Computed values

Task: estimate the HSE03 result for CdHgZnTe3 [Cc] (remark: doubtful: it includes the strain energy of another functional's geometry).
Answer: energy relative to the Cm order with 71% unlike pairs -0.119 meV/atom